compound, space group, system, theory, remark, result
A-type La2O3, -, "C on the O site, net magnetization 1 μB (q = +1), 2 μB (q = 0), metastable geometry for q = 0", HSE, "one charge is never the lowest (negative U); the host also self-traps holes; from an extrapolated curve; such barriers missed their lab check, and real ones can be far lower", "Marcus-theory energy barrier to hole capture, initial charge 0 2.42 eV"
β-Ga2O3, C2/m, "P on the O site, on the O site with 4 Ga neighbours at a mean 2.01 Å, and after taking an electron on the O site with 3 Ga neighbours at a mean 1.87 Å, net spin 0 μB at charge +7 and 1 μB at charge +6", HSE, "it has rearranged away from the named sites; the same atoms are lower as another defect; one charge is never the lowest (negative U); an unsure charge correction; one vibration describes it poorly; the host also self-traps holes; from an extrapolated curve; such barriers missed their lab check, and real ones can be far lower", "Marcus-theory energy barrier to hole capture, initial charge +6 0.07 eV"
ZB AsGa, -, "Rh on the Ga site, net spin moment: 1 μB for charge +1, 2 μB for charge 0", r²SCAN, "the spin is unsure; such barriers missed their lab check, and real ones can be far lower", "Marcus electron-capture barrier, q = +1 0.66 eV; Marcus-theory energy barrier to hole capture, initial charge 0 0.10 eV"
HfO4Zr, Pc, "zirconium–oxygen divacancy, 1Hf+2Zr-coordinated O site (mean 2.11 Å), net spin polarization 1 μB in the -1 charge state and 0 μB in the -2 charge state", r²SCAN, "one charge is never the lowest (negative U); the carrier changes its orbital on the way; such barriers missed their lab check, and real ones can be far lower", "Marcus electron-capture barrier, q = -1 1.77 eV"
rutile TiO2, P42/mnm, "Pt on Ti's site, net spin 2 μB at charge +2 and 1 μB at charge +1", HISS, "the spin is unsure; the carrier changes its orbital on the way; depends on the cell's size; the host also self-traps holes; such barriers missed their lab check, and real ones can be far lower", "Marcus-theory energy barrier to hole capture, initial charge +1 0.00 eV"
2H-WS2, P63/mmc, "interstitial H, net spin 1 μB at charge 0 and 0 μB at charge -1", DD-r²SCAN, "such barriers missed their lab check, and real ones can be far lower", "Marcus electron-capture barrier, q = 0 0.13 eV; Marcus-theory energy barrier to hole capture, initial charge -1 2.50 eV"
2H-AlN, -, "complex of an Al monovacancy and C on the N site, net spin moment: 1 μB for charge -1, 0 μB for charge -2", HISS, "one charge is never the lowest (negative U); such barriers missed their lab check, and real ones can be far lower", "Marcus electron-capture barrier, q = -1 2.49 eV; Marcus-theory energy barrier to hole capture, initial charge -2 1.28 eV"
corundum (Al2O3), -, "complex of an interstitial H atom and Zn on the Al site, net magnetization 0 μB (q = 0), 1 μB (q = -1), metastable geometry for q = -1", HSE, "one charge is never the lowest (negative U); other motions may carry the capture; one vibration describes it poorly; from an extrapolated curve; such barriers missed their lab check, and real ones can be far lower", "Marcus-theory energy barrier to hole capture, initial charge -1 0.37 eV"
diamond cubic Si, Fd-3m, "Au on Si's site next to interstitial C, net spin 2 μB at charge +1 and 1 μB at charge 0", HISS, "the same atoms are lower as another defect; the spin is unsure; such barriers missed their lab check, and real ones can be far lower", "Marcus electron-capture barrier, q = +1 2.23 eV; Marcus-theory energy barrier to hole capture, initial charge 0 0.03 eV"
wurtzite OZn, -, "Mo on the Zn site, net spin moment: 1 μB for charge +3, 2 μB for charge +2", DD-r²SCAN, "such barriers missed their lab check, and real ones can be far lower", "Marcus electron-capture barrier, q = +3 0.20 eV; classical h⁺ capture barrier (CCD curve crossing, q_initial = +2) 0.03 eV; Marcus-theory energy barrier to hole capture, initial charge +2 0.02 eV"
3C-GaP, -, "Cu on the Ga site, net spin moment: 2 μB for charge 0, 1 μB for charge -1", HSE, "the carrier changes its orbital on the way; such barriers missed their lab check, and real ones can be far lower", "Marcus-theory energy barrier to hole capture, initial charge -1 0.10 eV"
4H-CSi, -, "complex of an interstitial F atom and a Si monovacancy, h configuration on the Si sublattice, M(q = 0) = 1 μ_B, M(q = -1) = 2 μ_B", DD-r²SCAN, "the spin is unsure; may be a broken-symmetry spin state; such barriers missed their lab check, and real ones can be far lower", "Marcus-theory energy barrier to hole capture, initial charge -1 2.08 eV"